{"formula": "GaMe3 adsorbed on diamond(111), with one H on each top C atom", "case": "coverage 1.14 × 10¹⁴ cm⁻², molecular state", "xc": "ωB97M-V//r²SCAN+rVV10", "remark": "not checked against measurements", "Ead (negative values indicate attraction to the surface) [eV]": -0.52}
{"formula": "monoclinic ScAl7N8", "sg": "Cm, #8", "case": "Ir_Sc defect, atomically ordered alloy", "xc": "DD-RSH-CAM", "free-to-bound emission linewidth at 300 K (hole capture in charge state 0) [eV]": 0.59}
{"formula": "reactant complex of the gas-phase abstraction Ir(acac)3 + CH3 → Ir(CH3C(O)CHC(CH2)O)(acac)2 + CH4", "case": "doublet; acac: acetylacetonate", "xc": "ωB97M-V//ωB97X-D3(BJ)", "remark": "not checked against measurements", "enthalpy relative to the separated reactants at 298 K [kJ/mol]": -8.2}
{"formula": "H-transfer step from adsorbed CH3NCH2 to the Pt(111) surface, CH3NCH2* → CH3NCH* + H*", "xc": "optB88-vdW//rev-vdW-DF2", "remark": "not checked against measurements", "ΔE of reaction with adsorbates at infinite separation [eV]": -0.25}
{"formula": "the aqueous conversion of [Sn(H3SiO4)2(H2O)2] (seesaw, singlet, ligand bound by 2 O, protonated at O ×6) to [Sn(H3SiO4)2(H2O)] (trigonal pyramidal, singlet, ligand bound by 2 O, protonated at O ×6)", "case": "balanced by liquid water; ligand, in any protonation state: silicate", "xc": "ωB97M-V/SMD//B3LYP-D4 with no outer waters", "remark": "not checked against measurements", "ΔG°(25 °C) [kJ/mol]": -3.1}
{"formula": "B grain-boundary diffusion in fcc Ir along the Σ5 (310)[001] symmetric tilt boundary", "xc": "RPBE", "remark": "the same calculation in r2SCAN missed its lab check", "energy of substitutional B relative to the lowest-energy B configuration there [eV]": 1.09, "relative stability of the B interstitial (energy above the lowest-energy B state there) [eV]": 0.00}
{"formula": "cubic Al2Sc", "sg": "Fd-3m, #227", "case": "self-supporting film (orientation (110), thickness 1.69 nm), atomic layers: 13, termination: Al on both faces", "xc": "r2SCAN meta-GGA", "N(EF) [states/(eV atom)]": 0.565}
{"formula": "the reaction CH3CH2I* → C2H5* + I* on Ru(0001) precovered with 1.9 chd per nm²", "case": "1.59 nm² cell, chd: 1,3-cyclohexadiene", "xc": "harmonic transition-state theory on RPBE//rev-vdW-DF2", "remark": "further bonds break past the saddle", "log10 kf(200 °C) in s⁻¹": 11.6, "log10 kf(300 °C) in s⁻¹": 11.8, "log10 kf(400 °C) in s⁻¹": 11.9, "300 °C reverse rate constant per site at unit coverages, log10(k/s⁻¹)": 1.5}
{"formula": "AlH(CH3)2_ad → AlH(CH3)_ad + CH3_ad on F-precovered RuAl(100) (Al-term., 13.0 F_ad/nm²)", "case": "lateral cell area: 1.07 nm²", "xc": "harmonic transition-state theory on rev-vdW-DF2", "remark": "this method missed its lab check on clean surfaces' barriers; the barrier may be too high, as the path starts above the reactants' lowest state; the saddle has no imaginary mode on a rigid slab; the surface itself rearranges; the layer rearranges into a higher form than its reference, and a lower one may exist; any barrier to entering the layer is left out; the saddle is mainly another motion than the bond's breaking", "log10 γ (reaction probability per gas-phase collision with the surface, no blocking by the layer, 300 °C)": -3.7}
{"formula": "β-Si3N4(0001) surface with 6.0 NH2 groups and 6.0 NH groups per nm²", "case": "etch step (*N)2(*NH)Si(CH3) + H2O(g) → (*N)2(*NH)Si(OH) + CH4(g) (H2O replacing CH3), 1.50 nm² slab model", "xc": "RPBE//r²SCAN+rVV10", "remark": "not checked against measurements", "binding energy of the reactant to the surface (negative if bound) [eV]": -0.07, "energy of the separated products relative to the separated reactants [eV]": -1.55, "energy of reaction from infinitely separated reactants to surface-bound products prior to desorption [eV]": -1.46, "E_des of the gaseous product [eV]": -0.10}
{"formula": "hydroxylated anatase TiO2(001), with 4.7 terminal OH per nm²", "case": "surface Ti atom (bonded to 6 O; 1.5 Å below the adsorbate-free surface's top heavy atom) beside intact adsorbed MoO2Cl2, coverage 0.78 per nm²", "xc": "HSE06 ΔSCF on r²SCAN+rVV10 geometries", "remark": "its lab check passed, but had no case like this; the real surface's full reconstruction is left out; its calibration, in a metal, may not carry over; less sure for a transition metal in a compound", "binding energy Eb of the titanium 2p3/2 level with respect to the vacuum level of the surface without adsorbates (calibrated to one measured line) [eV]": 463.64}
{"formula": "La-doped antipolar orthorhombic Pbca ZrO2 with 12.5% La on the cation sites and 3.12% charge-compensating O vacancies on the O sites", "case": "Zr28La4O62 SQS supercell, one configuration, matched to the polar phase's (111) plane at 0% biaxial strain, own lowest-energy orientation", "xc": "r²SCAN+rVV10", "effective coordination number of lanthanum": 7.1, "mean bond length around La [Å]": 2.427, "effective coordination number of zirconium": 6.6, "mean bond length around Zr [Å]": 2.147, "effective coordination number of oxygen": 3.3, "mean bond length around O [Å]": 2.162}
{"formula": "slab model of the orthorhombic Pca21 HfO2 (010) surface (free-standing, 6 cation layers)", "case": "polar axis c, 2×1 cell, bare, doped with 1 Al for Hf and 1 interstitial H per 53 Å² cell, dopants in the outermost cation layer at the face with the higher vacuum level before doping", "xc": "one-shot HSE06 on r²SCAN+rVV10 orbitals and geometries", "remark": "the same calculation in r2SCAN+rVV10 missed its lab check", "solute segregation energy E_segr from the film's mid-thickness (negative for favourable segregation) [eV per Al]": -1.524}
{"formula": "monoclinic HfO2", "case": "Si_Hf-V_O, at the O site with 3 Hf neighbors (average distance 2.08 Å), spin moment 1 μB in the +1 charge state and 0 μB in the 0 charge state, with the 0 charge state in a metastable structure", "xc": "HISS", "remark": "one charge is never the lowest (negative U); such values missed their lab check", "vertical photoluminescence energy for electron capture at charge +1 [eV]": 0.14, "vertical excitation energy from the defect level to the CBM, initial charge state 0 [eV]": 2.61}
{"formula": "polar o-HfO2 with 12.5% of the cations replaced by Gd and 3.12% of the O sites left vacant as compensation", "case": "(111) film, +2% biaxial strain, Hf28Gd4O62 SQS cell, homogeneous polarization switching via Pbcm with O crossing the cation planes", "xc": "r2SCAN meta-GGA", "remark": "the same calculation in r2SCAN+rVV10 missed its lab check; real films switch at far lower fields", "intrinsic coercive field from the maximum slope of the switching path, forward [MV/cm]": 19.2, "Ec (intrinsic, max. path slope, backward) [MV/cm]": 39.0}
{"formula": "a-SiO2 with OH coverage of 4.1 nm⁻²", "case": "C atom (in C3H7O2V; bonded to H, O and 2 C) of the adsorbed product of the step O-H* + O-VO(OiPr)2* → (O)2VO(OiPr)* + iPrOH (earlier: VO(OiPr)3 binds at O-H and loses OiPr as iPrOH), areal coverage of 0.69 per square nanometer", "xc": "HSE06 ΔSCF on r²SCAN+rVV10 geometries", "remark": "not checked against measurements; one small patch, and a learned potential made the glass; the surface is metastable, as it has a lower form; the product may have lower forms", "core-level C 1s binding-energy shift (relative to C bonded to H, O and 2 C in gaseous VO(OiPr)3) [eV]": 0.56}
{"formula": "amorphous Ga-Zn oxide (Ga:Zn = 1:2)", "case": "O atom (bonded to 1 Ga and 3 Zn; 3.47 Å from the defect) at an O vacancy holding two H (charge +2; as one H on metal and a hydroxyl; the missing O was bonded to 2 Ga and 1 Zn; nearest metals Ga at 1.9 Å, Ga at 1.9 Å, Ga at 2.9 Å, Zn at 3.0 Å and Zn at 3.3 Å)", "xc": "r2SCAN meta-GGA", "remark": "such values missed their lab check; a learned potential made the glass; the sign means little, as η is near 1", "¹⁷O NMR quadrupolar coupling parameter C_Q [MHz]": -1.93, "ηQ": 0.97}
{"formula": "3C-SiC", "case": "Mo_Si defect, neutral defect with 2 unpaired electrons", "xc": "HSE06 (partly with r²SCAN force constants) + T-matrix", "remark": "not checked against measurements; leaves out scattering by the defect's spin or reorientation; from a small supercell, whose images affect the defect strongly", "f_res,min from the phonon scattering phase shifts, sharp or broad resonance [THz]": 4.4}
{"formula": "O vacancy near the interface of SiO2 deposited on the polar faces of Al0.25Ga0.75N", "case": "5.6 Å into the amorphous SiO2 from interface 1, the metal face, (0001), of Al0.25Ga0.75N against SiO2, at a site bonded to 2 Si, Fermi level at the VBM of Al0.25Ga0.75N, against O2 molecules", "xc": "r2SCAN meta-GGA", "remark": "one site in one model; not converged with the cell's size; not checked against measurements", "ΔHf (q = +2) [eV]": 1.96, "ΔHf (q = +1) [eV]": 4.13}
{"formula": "Si(CH3)2(OCH3)2 + Al(CH3)3 → Si(CH3)3(OCH3) + Al(CH3O)(CH3)2 (gas-phase ligand exchange)", "xc": "transition-state theory with Eckart tunneling on PBE0-D3(BJ)//ωB97X-D3(BJ)", "remark": "not checked against measurements", "log₁₀[k∞(100 °C)/(cm³ molec⁻¹ s⁻¹)]": -22.4, "log₁₀[k∞(200 °C)/(cm³ molec⁻¹ s⁻¹)]": -21.1, "log₁₀[k∞(300 °C)/(cm³ molec⁻¹ s⁻¹)]": -20.3, "log₁₀[k∞(400 °C)/(cm³ molec⁻¹ s⁻¹)]": -19.6}
{"formula": "alpha-Al2O3", "case": "Ga_Al-La_Al, charge +2, spin 1, about C1 symmetry, nucleus: O with 3 Al at 1.87 to 1.99 Å, with the most spin", "xc": "DD-PBE0 on HSE06 geometries", "¹⁷O A_iso [MHz]": -28.8, "axial component of the ¹⁷O hyperfine tensor, (A∥ − A_iso)/2 [MHz]": -53.1, "quadrupolar coupling constant χ of oxygen-17 [MHz]": -10.9, "spin-up minus spin-down electron count in the atom's Voronoi cell [electrons]": 0.654}
{"formula": "bare β-Ga2O3(010)", "case": "surface Ga atom (bonded to 4 O; 0.7 Å below the adsorbate-free surface's top heavy atom) beside reacted H2S (split into SH (on Ga) and H (on O)), coverage 0.73 per nm²", "xc": "HSE06 ΔSCF on r²SCAN+rVV10 geometries", "remark": "its lab check passed, but had no case like this; the surface is metastable, as it has a lower form; other products may be lower", "EB(Ga 2p3/2) − EB(substrate Ga 2p3/2) [eV]": 1.00}
{"formula": "Al(111) (clean)", "case": "band of the antisymmetric C-H stretch of CH3 bonded to Si (6 modes per cell) at the reacting site before the step SiMe3* → SiMe2* + Me* (earlier: SiMe3(NMe2) dissociates at its bond to NMe2), A_cell = 1.1 nm²", "xc": "rev-vdW-DF2", "mean bond distance of the stretching bonds [Å]": 1.104}
{"formula": "formation of 2 O* from O2* on Rh(211) carrying 1.7 EtCp groups/nm²", "case": "lateral cell area: 1.78 nm²", "xc": "r²SCAN+rVV10//rev-vdW-DF2", "remark": "the same calculation in rev-vdW-DF2 missed its lab check on clean surfaces' barriers; any barrier to entering the layer is left out; the slab's lower magnetic state isn't used", "apparent activation barrier, referenced to the gas-phase reactant [eV]": -2.03}